DFT results

| compound | system | theory | remark | result |
|---|---|---|---|---|
| [Au(H2O)4]^3+ + C3H4N2 <=> [Au(C3H4N2)(H2O)3]^3+ + H2O (aqueous) | ligand, in any protonation state: pyrazole | PBE0-D3(BJ)/SMD//B3LYP-D4 with no outer waters | the same calculation in ωB97M-V/SMD missed its lab check; the method's mean absolute error on like measurements is 8.8 log units | log₁₀ K_bind (25 °C) 16.9 |
| [Fe(H2O)6]^3+ + NH2OH <=> [Fe(NH2OH)(H2O)5]^3+ + H2O (aqueous) | ligand, in any protonation state: hydroxylamine | PBE0-D3(BJ)/SMD//B3LYP-D4 with 12 explicit outer waters | the same calculation in ωB97M-V/SMD missed its lab check; the method's mean absolute error on like measurements is 2.2 log units | log₁₀ K_bind (25 °C) 6.6 |
| FeCl3(H2O)3(aq) + Cl⁻ = FeCl4⁻ + 3 H2O | - | PBE0-D3(BJ)/SMD//B3LYP-D4 with 12 explicit outer waters | the same calculation in ωB97M-V/SMD missed its lab check; the method's mean absolute error on like measurements is 2.2 log units | log₁₀ K_bind (25 °C) -3.3 |
| aqueous ligand exchange [Co(H2O)6]³⁺ + C3H2O4²⁻ → [Co(C3H2O4)(H2O)4]⁺ + 2 H2O | ligand, in any protonation state: malonate | ωB97M-V/SMD//B3LYP-D4 with 12 explicit outer waters | this method missed its lab check; the method's mean absolute error on like measurements is 1.8 log units; a structure keeps a stray imaginary mode | log₁₀ K_bind (25 °C) 14.2; standard Gibbs free energy of reaction at 25 °C -80.9 kJ mol⁻¹ |
| aqueous-phase ligand exchange between [SbF3(H2O)2] and F⁻ yielding [SbF4(H2O)]⁻ + H2O | - | DLPNO-CCSD(T)/CBS//B3LYP-D4 plus ωB97M-V/SMD solvation with no outer waters | the same calculation in ωB97M-V/SMD missed its lab check; the method's mean absolute error on like measurements is 9.5 log units | log₁₀ K_bind (25 °C) 14.2 |
| complexation equilibrium [Pb(H2O)6]²⁺ + C5H7O2⁻ ⇌ [Pb(C5H7O2)(H2O)3]⁺ + 3 H2O in water | ligand, in any protonation state: acetylacetonate | LC-ωPBE-D3(BJ)/SMD//B3LYP-D4 with no outer waters | the same calculation in ωB97M-V/SMD missed its lab check; the method's mean absolute error on like measurements is 8.8 log units | log₁₀ K_bind (25 °C) 15.0 |
| aqueous ligand exchange [Ce(H2O)8]³⁺ + C4H4O6²⁻ → [Ce(C4H4O6)(H2O)6]⁺ + 2 H2O | ligand, in any protonation state: L-tartrate | ωB97M-V/SMD//B3LYP-D4 with 12 explicit outer waters | this method missed its lab check; the method's mean absolute error on like measurements is 1.8 log units | log₁₀ K_bind (25 °C) 3.5; standard Gibbs free energy of reaction at 25 °C -19.7 kJ mol⁻¹ |
| aqueous complexation of the [Cu(H2O)4]⁺ cation by the HS⁻ anion to produce [Cu(HS)(H2O)] + 3 H2O | ligand, in any protonation state: sulfide | DLPNO-CCSD(T)/CBS//B3LYP-D4 plus ωB97M-V/SMD solvation with no outer waters | the same calculation in ωB97M-V/SMD missed its lab check; the method's mean absolute error on like measurements is 9.5 log units | log₁₀ K_bind (25 °C) 24.2 |
| the aqueous equilibrium [Au(CH4N2S)(H2O)]⁺ + CH4N2S ⇌ [Au(CH4N2S)2]⁺ + H2O | ligand, in any protonation state: thiourea | r2SCAN-D4/SMD//B3LYP-D4 with no outer waters | the same calculation in ωB97M-V/SMD missed its lab check; the method's mean absolute error on like measurements is 8.8 log units | log₁₀ K_bind (25 °C) 14.3 |
| aqueous-phase equilibrium with reactants [Ag(H2O)5]⁺ + C2H3N3 and products [Ag(C2H3N3)(H2O)2]⁺ + 3 H2O | ligand, in any protonation state: 1,2,4-triazole | ωB97M-V/C-PCM//B3LYP-D4 with no outer waters | the same calculation in ωB97M-V/SMD missed its lab check; a structure keeps a stray imaginary mode | log₁₀ K_bind (25 °C) 3.4 |
| the aqueous equilibrium [In(H2O)6]³⁺ + C4H5NO4²⁻ ⇌ [In(C4H5NO4)(H2O)3]⁺ + 3 H2O | ligand, in any protonation state: L-aspartate | ωB97M-V/SMD//B3LYP-D4 with 12 explicit outer waters | this method missed its lab check; the method's mean absolute error on like measurements is 1.8 log units | log₁₀ K_bind (25 °C) 12.6; standard Gibbs free energy of reaction at 25 °C -71.8 kJ mol⁻¹ |
| binding of C3H2O4²⁻ to [Cu(H2O)4]⁺ in water to give [Cu(C3H2O4)(H2O)2]⁻ and 2 H2O | ligand, in any protonation state: malonate | ωB97M-V/SMD//B3LYP-D4 with 12 explicit outer waters plus a DLPNO-CCSD(T) correction found without them | the same calculation in ωB97M-V/SMD missed its lab check; the method's mean absolute error on like measurements is 2.3 log units | log₁₀ K_bind (25 °C) 6.0 |